DFT results

r2SCAN molecular dynamics run on bare (0001) face of Ru, one impact of a neutral 25 eV Ar atom, normal incidence, impact parameters 1.49 and 1.54 Å to two top-layer Ru atoms, slab at 0 K, depth measured from the topmost host atom, positive inward (remark: one trajectory, not a mean) finished: kinetic energy of the slab (at 204.6 fs) = 13.86 eV, kinetic energy of the slab (at 330.4 fs) = 5.40 eV
GGA-PBEsol run on polar Pca2₁ phase of HfO2 with 6.25 cat.% La and H on 3.12% of anion sites, zero stress, single Hf30La2O62H2 SQS, homogeneous polarization switching via the tetragonal phase (remark: the same calculation in r2SCAN+rVV10 missed its lab check; the tetragonal structure is distorted; real films switch at far lower fields) finished: intrinsic coercive field from the path's steepest slope (forward) = 16.7 MV/cm, intrinsic coercive field from the path's steepest slope (backward) = 10.7 MV/cm
r2SCAN ΔSCF on r2SCAN+rVV10 geometries run on clean 4H-SiC (11-20), O atom (bonded to H and C, and to Si of the surface) of intact adsorbed MeOH, θ = 0.93 nm⁻² (remark: at best metastable, as a reacted form is lower) finished: core-level O 1s binding energy (from the vacuum level of the adsorbate-free surface, calibrated to one measured line) = 539.25 eV
HSE06 hybrid DFT run on monoclinic HfO2 (P21/c), La on Hf's site next to Sn on Hf's site, in its lowest form at each charge (remark: the supercell may bias an open shell's anisotropy; not checked against measurements) finished: lowest principal value of the elastic dipole (positive if it expands the crystal) (charge 0) = 12.8 eV, middle principal value of the elastic dipole (positive if it expands the crystal) (charge 0) = 20.9 eV, highest principal value of the elastic dipole (positive if it expands the crystal) (charge 0) = 28.3 eV
r2SCAN molecular dynamics run on initially bare W(110), after adding 14.2 O per nm², one impact of a neutral 15 eV Ar atom, incident along the normal, on a line that passes 1.43 Å from O 1.2 Å above the top and 1.75 Å from O 1.2 Å above the top, slab at 0 K, depths below the host's highest atom, negative above it (remark: one trajectory, not a mean) finished: kinetic energy of the slab (at 278.5 fs) = 3.07 eV
DD-PBE0 on HSE06 geometries run on alpha-aluminum(III) oxide, Hf_Al–H_i, charge +1, spin 1/2, about C1 symmetry, nucleus: Al with 6 O at 1.84 to 2.01 Å, 3.49 Å from the atom with the most spin (remark: this charge is never the stable one) finished: quadrupole coupling eQVzz/h of ²⁷Al = 2.98 MHz, net spin on the atom (in its Voronoi cell) = 0.003 electrons
PBEsol on HSE06 geometries run on wurtzite GaN (P63mc), Fe on Ga's site next to interstitial Li, charge 0, spin 2, about Cs symmetry, nucleus: Ga with 4 N at 1.91 to 1.96 Å, 3.06 Å from the atom with the most spin, mean of 2 alike (remark: the isotropic part lacks core polarization) finished: isotropic ⁶⁹Ga hyperfine coupling a = 12.6 MHz, axial ⁶⁹Ga hyperfine coupling b (A∥ = a + 2b) = 0.90 MHz
rev-vdW-DF2 run on solid Dy(hfac)3(C4H6N2)2 (C4H6N2 has SMILES Cn1ccnc1), molecular crystal, sp. gr. C2/c, Z_prim = 2, one ordered configuration of the disordered crystal (remark: this method missed its lab check on differences between like compounds; melting and decomposition are ignored; this method overstates metal-organics' vapor pressures, on average over tenfold; the volume may be wrong, to judge by measurements; a very soft mode may overstate the entropy and pressure; this functional's sublimation energies depend on the pseudopotentials) finished: log10 of the vapor pressure in Pa (25 °C) = -4.9, log10 of the vapor pressure in Pa (75 °C) = -0.9, log10 of the vapor pressure in Pa (125 °C) = 2.0, log10 of the vapor pressure in Pa (175 °C) = 4.3, sublimation temperature at a vapor pressure of 1 Torr = 400 K